Simulation summary

With PBEsol on HSE06 geometries, we obtain for a defect pair of an O vacancy and a Ti-on-Zr substitution (V_{O}–Ti_{Zr}) in monoclinic zirconium dioxide (P2_1/c) (charge 0, spin 1, on the O site with 3 Zr at a mean 2.09 Å, about C1 symmetry, nucleus: O with 2 Zr at 2.03 to 2.09 Å and 1 Ti at 2.04 Å, 2.04 Å from the atom with the most spin) an isotropic part of the ¹⁷O hyperfine tensor of 2.69 MHz, an axial component of the ¹⁷O hyperfine tensor, (A∥ − A_iso)/2 of -1.23 MHz, a ¹⁷O quadrupole coupling constant of 0.95 MHz and a net spin within the atom's Voronoi cell of 0.033 electrons.
Calculations on an extra Nb atom in amorphous Si3N4 (charge 0, mean over cells) with r²SCAN (remark: a learned potential made the glass; an electronic state is unsure) yield a Bader charge of Nb at the transition state of migration of 1.51 e, a total spin moment at the transition state (TS) of the hop of 1 Bohr magnetons, a nearest-neighbour distance of Nb at the migration saddle point of 2.02 Å and a glass strain energy at the top of the migration barrier of 7.55 eV.
With HSE06-D3//r²SCAN+rVV10, we obtain for NO adsorbed on hydroxylated monoclinic HfO2(-111), with 2.3 terminal OH, 2.3 bridging OH and 2.3 H2O per nm² (0.76 intact molecules per nm²) (remark: not checked against measurements) an adsorbate binding energy Eb (more negative = stronger binding) of -0.39 eV.
Calculations on the etch step (*O)3SiF + HF(g) + NH3(g) → (*O)2SiF2 + *OH + NH3(g) (HF breaking the Si-O back bond, with NH3 as the proton's relay) on amorphous SiO2 with 1.4 free OH per nm² (at the Si that starts bonded to F at 1.58, O at 1.62, O at 1.64 and O at 1.66 Å, whose 1.66 Å bond breaks, 1.45 nm² cell) with HSE06-D3(BJ)//r²SCAN+rVV10 with a ωB97M-V cluster correction (remark: not checked against measurements; one patch of a glass that a learned potential made; one site of one small amorphous model; other bonds change too; the surface is metastable, as it has a lower form) yield a reaction energy from separated reactants to separated products of -1.89 eV and a desorption energy of the gas-phase product of 0.53 eV.